added nitrogen atom in amorphous MoN, 1 cell, minimum-energy site, neighbor distances d(Mo) = 1.92, 1.93, 2.26 Å, excl. ZPE by RPBE on rescaled r²SCAN geometries (remark: not checked against measurements; a most stable site has a host atom moved to another place, and a lower one may have been missed; a learned potential made the glass) -> energy change per atom on dissolving from N2 gas into the most stable site -0.11 eV
an extra F atom in amorphous Ti42Si8N50, mean over cells, without zero-point energy by DFT-r2SCAN (remark: not checked against measurements; a most stable site has a host atom moved to another place, and a lower one may have been missed; a learned potential made the glass) -> energy change per atom on dissolving from F2 gas into the most stable site -4.77 eV
added hydrogen atom in amorphous Ti42Si8N50, single structural model, most stable position, neighboring titanium atoms at 2.06, 2.08, 2.16 and 2.27 Å, no zero-point correction by PBEsol on rescaled r²SCAN geometries (remark: not checked against measurements; a learned potential made the glass) -> energy change per atom on dissolving from H2 gas into the most stable site -0.38 eV
added chlorine atom in amorphous Ta36Si14N50, avg. over cells, w/o ZPE by DFT-r2SCAN (remark: not checked against measurements; a most stable site has a host atom moved to another place, and a lower one may have been missed; the glass itself settled at a site, which makes this unsure; a learned potential made the glass) -> energy change per atom on dissolving from Cl2 gas into the most stable site -0.93 eV
added oxygen atom in amorphous Ti37Al27C36, 1 cell, minimum-energy site, neighbor distances d(Al) = 1.75, 1.77, 1.83 Å, excl. ZPE by DFT-r2SCAN (remark: not checked against measurements; a learned potential made the glass) -> energy change per atom on dissolving from triplet O2 gas into the most stable site -5.17 eV
added oxygen atom in amorphous Ir45Ta55, single structural model, most stable position, neighboring tantalum atoms at 2.05, 2.07, 2.08 and 2.10 Å, no zero-point correction by DFT-r2SCAN (remark: not checked against measurements; a learned potential made the glass) -> energy change per atom on dissolving from triplet O2 gas into the most stable site -3.47 eV
added oxygen atom in amorphous Ru50Ta50, single structural model, most stable position, neighboring tantalum atoms at 2.04, 2.10, 2.11 and 2.13 Å, no zero-point correction by PBEsol on rescaled r²SCAN geometries (remark: not checked against measurements; a learned potential made the glass) -> energy change per atom on dissolving from triplet O2 gas into the most stable site -3.38 eV
added fluorine atom in amorphous W2N, in one cell, at the most stable site, with nearby atoms W 2.14, W 2.29, N 2.39, W 2.51, W 2.61, W 2.70 Å away, without zero-point energy by RPBE on rescaled r²SCAN geometries (remark: not checked against measurements; a cell of the glass isn't fully settled; a most stable site has a host atom moved to another place, and a lower one may have been missed; a learned potential made the glass) -> energy change per atom on dissolving from F2 gas into the most stable site -2.31 eV